First-principles data

| Formula | Symmetry | Case | Functional | Remark | Result | measured |
|---|---|---|---|---|---|---|
| Pt1 Rh1 W6 | P4/mmm | Ga at the Pt position (Ga_Pt), 1 in 4 | DFT-PBEsol | - | density of states within about 0.4 eV of the Fermi level 0.777 states/eV per atom | - |
| Cd1 S1 Se4 Zn4 | Cm | Ga at the Zn position (Ga_Zn) (site 1 of 4), 1 in 12 | DFT (LDA) | - | theoretical widest gap near the Fermi level 0.341 eV; theoretical gap between filled and empty levels 0.000 eV | - |
| Ge1 Si3(010) surface | Imm2 | 12.8 Å film, hydrogen-capped | DFT (r2SCAN) | doubtful: it includes the strain energy of another functional's geometry | surface energy relative to the bulk and H2 molecules 0.228 J/m² | - |
| tausonite (SrTiO3) | - | - | AM05 | - | theoretical widest gap near the Fermi level 1.817 eV; theoretical gap between filled and empty levels 1.817 eV | band gap = 3.2 eV (bulk) |
| Ag6 Al1 Sn1 | Pmm2 | Cd at the Ag position (Cd_Ag) (site 4 of 4), 1 in 24 | DFT-PBEsol | - | density of states within about 0.4 eV of the Fermi level 0.282 states/eV per atom | - |
| KNi2Se2 | I4/mmm | Na substituting for K, 1 in 5 | DFT-PBE | - | density of states within about 0.4 eV of the Fermi level 1.050 states/eV per atom | - |
| Cl1 Hf1 I1 P2 Zr1 | - | two-dimensional structure | WC | - | ionization potential 5.57 eV | - |
| Ge1 O4 Ti1(100) surface | Pmn21 | 8.7 Å film | HSEsol | - | ionization potential 7.68 eV | - |